Within r2SCAN+rVV10, the etch step (*Si)SiBr3 + HF(g) + H2O(g) → *SiH + H2O(g) + SiBr3F(g) (HF breaking the last Si-Si back bond, with H2O as the proton's relay) on Si(111), with one H on each top Si atom (1.15 nm² cell) is found to have a zero-point correction to the joint adsorption energy of both molecules before they react of 0.15 eV and a ΔE_ZPE for the reaction, from isolated reactants to isolated products of 0.02 eV.
an isolated pair of neutral Se and Pt atoms (lowest electronic state found, spin-unrestricted) was studied in scalar-relativistic r2SCAN, where its expectation value of S² at a separation of 0.35 Å equals 0.85, its expectation value of S² at a separation of 0.4 Å equals 0.00, its expectation value of S² at a separation of 0.45 Å equals 0.00, its expectation value of S² at a separation of 0.5 Å equals 0.00, its expectation value of S² at a separation of 0.6 Å equals 0.00 and its expectation value of S² at a separation of 0.7 Å equals 0.00.
the pre-reaction complex for the gas-phase abstraction reaction RuCl4 + H → RuCl3 + HCl (doublet) was studied in ωB97X-D3(BJ) (remark: spin-contaminated), where its length of the Ru–Cl bond that is cleaved in the reaction equals 2.22 Å, its MBO of the Ru–Cl bond that breaks in the reaction equals 1.10, its H-Cl bond distance (bond that forms during the reaction) equals 2.56 Å and its Mayer bond index of the H-Cl bond that the reaction creates equals 0.00.
Within binary-encounter-Bethe (BEB) theory on Hartree-Fock orbitals with an ωB97M-V threshold, gaseous Zr(OiPr)3 (name: triisopropoxozirconium) (remark: not checked against measurements; Hartree-Fock's electronic state may differ from DFT's) is found to have a total ionization cross section at an incident electron energy of 50 eV of 29.9 Å², a total ionization cross section at an incident electron energy of 70 eV of 32.2 Å², a total ionization cross section at an incident electron energy of 100 eV of 31.9 Å², a total ionization cross section at an incident electron energy of 200 eV of 25.8 Å², a total ionization cross section at an incident electron energy of 500 eV of 15.4 Å² and a total ionization cross section at an incident electron energy of 1000 eV of 9.39 Å².
Within harmonic transition-state theory on rev-vdW-DF2, H transfer from adsorbed Hacac to the Mo(321) surface to form adsorbed acetylacetonate (Hacac: acetylacetone (enol), acac: acetylacetonate) (remark: this method missed its lab check on barriers) is found to have a base-10 logarithm of the forward reaction rate constant in s⁻¹ at 200 °C of 9.4, a base-10 logarithm of the forward reaction rate constant in s⁻¹ at 300 °C of 10.1, a base-10 logarithm of the forward reaction rate constant in s⁻¹ at 400 °C of 10.5, a 300 °C reverse rate constant per site at unit coverages, log10(k/s⁻¹) of -1.8 and a log10 of the reactive sticking coefficient at 300 °C of 0.0.
the fourth transition state in the aqueous cleavage of the Si-N bond of SiF3-NHSi(OH)3 (a cluster model of silicon nitride) by OH⁻ (3 further explicit waters, etchant at 1 mol/L, associative path; at this point: Si-N breaks) was studied in B3LYP-D4/C-PCM, where its silicon–nitrogen separation along the bond to the leaving group equals 2.768 Å and its modulus of the imaginary frequency ωi equals 46 1/cm.
Within ωB97M-V//ωB97X-D3(BJ), the fragmentation of gaseous Ta(CF3)F4 into TaF4 and CF3⁻ upon electron capture (remark: not checked against measurements) is found to have a thermochemical threshold Eth(0 K) of 0.93 eV.
Within HSE06 ΔSCF on r2SCAN geometries, an O atom (neighbours Zn at 1.94 Å (which has 5 O), Zn at 1.99 Å (4 O), Zn at 2.00 Å (4 O), Zn at 2.01 Å (4 O)) in a-InZnO (In:Zn = 1:3) (defect-free, quenched sample 3) (remark: not checked against measurements; a learned potential made the glass) is found to have an EB(O 1s) − ⟨EB(O 1s, defect-free film)⟩ of 0.39 eV.
Within RPBE on rescaled rev-vdW-DF2 geometries, atomic oxygen occupying a subsurface interstice of aluminum/iridium-terminated IrAl(110) (2.0 O atoms/nm², most stable site 2.15 to 4.3 Å deep) (remark: the same calculation in rev-vdW-DF2 missed its lab check on pure metals; a whole plane shifted sideways, so it may depend on the slab's size) is found to have an absorption energy (O referenced to gas-phase H2O − H2, negative = exothermic) of 3.73 eV and an energy relative to the adsorbed state O* of 3.74 eV.
Within CCSD(T)//ωB97X-D3(BJ), the gas-phase protolysis SiCl4 + CH3OH → SiCl3OCH3 + HCl (remark: the same calculation in ωB97M-V missed its lab check on activation energies) is found to have an activation enthalpy at 298 K relative to the separated reactants on the singlet surface of 71.2 kJ/mol.
Within GGA-PBEsol, TiO2 in the rutile structure ((110) film at -3% biaxial strain, space group Imma) (remark: not checked against measurements; functionals give different space groups) is found to have an ω_min of the optical phonons at Γ (24-atom cell, nonanalytic term excluded) of 60 1/cm and a frequency of the hardest optical Γ mode in the 24-atom cell with no LO-TO correction of 858 1/cm.
Within transition-state theory on r2SCAN+rVV10 (no better than guessing on published processes), the initial uptake of tetrakis(tert-butoxo)hafnium after the inhibitor butanethiol (100 Pa; a full layer wherever it stays) on bare Cu(111) versus amorphous Si3N4 with 4.3 NH2 and 4.3 NH per nm² (precursor at 10 Pa) (remark: this method missed its lab check on sticking probabilities; first steps on ideal surfaces, not a film's selectivity; one patch of a glass that a learned potential made; the limits are for a further step that takes 1 s or no time; the slab has a lower form; this approach missed its lab check on selectivity; uptake on Cu(111) is rough) is found to have a lower bound on log10 of the ratio of uptake rates, Cu(111) to Si3N4, at 150 °C of -52.2, a lower bound on log10 of the ratio of uptake rates, Cu(111) to Si3N4, at 250 °C of -42.7, an upper limit of log10(R_Cu(111)/R_Si3N4) for uptake at 150 °C of -38.0 and an upper limit of log10(R_Cu(111)/R_Si3N4) for uptake at 250 °C of -31.0.
Within RPBE, the lithium tantalum oxide LiTaO3 (R3c) (LiNbO3-type structure, in compression along [0001], other stresses relaxed) (remark: past the first instability in r2SCAN) is found to have a compressive Cauchy stress at a compressive strain of 26% of 56.9 GPa, a compressive Cauchy stress at a compressive strain of 28% of 60.7 GPa and a compressive Cauchy stress at a compressive strain of 30% of 64.7 GPa.
Within RPBE + a Boltzmann size-effect model, Ti2AlN MAX phase (averaged over orientations, single crystal with fully diffuse surfaces) (remark: not checked against measurements; its bulk resistivity comes from a calculation that missed its lab check) is found to have a line resistivity at 295 K (5 nm CD, aspect ratio 1) of 49.8 micro-ohm cm, a line resistivity at 295 K (10 nm CD, aspect ratio 1) of 34.8 micro-ohm cm, a line resistivity at 295 K (20 nm CD, aspect ratio 1) of 27.3 micro-ohm cm and a line resistivity at 295 K (50 nm CD, aspect ratio 1) of 23.1 micro-ohm cm.
the reaction cyclo[C(CH2CH3)CH2CH2CHCH]* → EtCpH* + H* on Si-terminated IrSi(011) (axes b < a < c) (EtCpH: 1-ethylcyclopentadiene) was studied in RPBE//rev-vdW-DF2, where its activation barrier relative to the adsorbed reactant equals 1.28 eV.
Within harmonic transition-state theory on rev-vdW-DF2, the reaction CH3CH2CH2CH2* → CH3CH2CH2CH* + H* on Ir(211) (remark: this method missed its lab check on barriers) is found to have a base-10 logarithm of the forward reaction rate constant in s⁻¹ at 200 °C of 13.0, a base-10 logarithm of the forward reaction rate constant in s⁻¹ at 300 °C of 13.1, a base-10 logarithm of the forward reaction rate constant in s⁻¹ at 400 °C of 13.1 and a 300 °C reverse rate constant per site at unit coverages, log10(k/s⁻¹) of 7.4.
Within scalar-relativistic r2SCAN, the isolated neutral Ar–Br diatomic system (lowest electronic state found, positive if the Br end is positive) is found to have a dipole moment at a separation of 0.2 Å of -0.96 D, a dipole moment at a separation of 0.25 Å of -1.37 D, a dipole moment at a separation of 0.3 Å of -2.77 D, a dipole moment at a separation of 0.35 Å of -3.23 D, a dipole moment at a separation of 0.4 Å of -3.45 D and a dipole moment at a separation of 0.45 Å of -3.85 D.
Within ωB97M-V//ωB97X-D3(BJ), gaseous PFCl⁻ (anion of: chlorofluorophosphorus) is found to have a ground-state multiplicity of 1.
The reaction N-H* + HfCl4 → N-HfCl3* + HCl at a full inhibitor layer of butylamine (bound by BuNH2 → C4H11N*; 1.7 per nm²), less one molecule per cell, on amorphous Si3N4 with 4.3 NH2 and 4.3 NH per 100 Å² of surface (1.16 nm² cell, gas at 10 Pa) was studied in transition-state theory on HSE06-D3(BJ)//r2SCAN+rVV10 (remark: not checked against measurements; from a constrained structure, not a true saddle; its edge-sharing tetrahedra may be unusually reactive; one patch of a glass that a learned potential made; the products lie above the transition state; the slab has a lower form; with estimated vibrations), where its Arrhenius activation energy referenced to the adsorbed state at 250 °C equals 1.07 eV, its log10 of the forward rate constant from the adsorbed state (s⁻¹) at 250 °C equals 2.8 and its log10 of the probability of reaction per gas-surface collision at 250 °C equals 0.0.
Within B3LYP-D4/C-PCM, the initial intermediate in the rupture of the Si-N bond of Si(NHSiH3)2F-NHSiH3, a molecular model of silicon nitride, by the HF2⁻ anion in water (3 further explicit waters, etchant at 1 mol/L, associative path; at this point: adduct) is found to have a silicon–nitrogen separation along the bond to the leaving group of 1.748 Å.
Within transition-state theory on rev-vdW-DF2//r2SCAN+rVV10, the reaction HfCp(OMe)3 → C8H13HfO3* + H* (by C-H scission; HfCp(OMe)3 = (cyclopentadienyl)trimethoxohafnium) at a full inhibitor layer of bis(dimethylamino)dimethylsilane (bound by SiMe2(NMe2)2 → SiC6H17N2* + ½ H2; 1.9 per nm²) on bare (0001) face of ruthenium (1.57 nm² cell, gas at 10 Pa) (remark: not checked against measurements; an unconfirmed saddle; assumes that the H is carried off; with estimated vibrations) is found to have a log10 of the net rate per site in s⁻¹ at 150 °C, ignoring competing reactions of -11.0, a log10 of the net rate per site in s⁻¹ at 250 °C, ignoring competing reactions of -10.1 and a log10 of the net rate per site in s⁻¹ at 350 °C, ignoring competing reactions of -9.4.
the transition state for the gas-phase abstraction reaction SnCl4 + H → SnCl3 + HCl (doublet path) was studied in ωB97X-D3(BJ), where its length of the Sn-Cl bond being cleaved equals 2.38 Å, its Mayer bond order of the scissile tin–chlorine bond equals 0.82, its incipient H–Cl bond distance equals 1.72 Å and its Mayer bond order between the bond-forming H and Cl atoms equals 0.28.
The reaction Hf(NMe2)4 → HfC8H24N4(H)* (in which the surface's O-H bond parts, with what it took from the surface in brackets; Hf(NMe2)4 = tetrakis(dimethylamido)hafnium) at a full inhibitor layer of (dimethylamino)trimethylsilane (bound by SiMe3(NMe2) + H* → SiC3H9* + C2H7N; 2.5 per nm²), less one molecule per cell, on a-HfO2 slab with 6.7 surface OH per nm² (1.19 nm² cell, gas at 10 Pa) was studied in transition-state theory on optB88-vdW//r2SCAN+rVV10 (remark: not checked against measurements; from a constrained structure, not a true saddle; one patch of a glass that a learned potential made; with estimated vibrations), where its log10 of the forward rate constant from the adsorbed state (s⁻¹) at 250 °C equals 7.4.
Within GGA-PBEsol, rock salt Al0.67Sc0.33N with Lu on 4.17% of the cation sites (stress-free, one quasi-random Al30Sc16Lu2N48 cell) (remark: the same calculation in r2SCAN+rVV10 missed its lab check) is found to have an energy relative to the wurtzite phase of 39.0 meV per formula unit.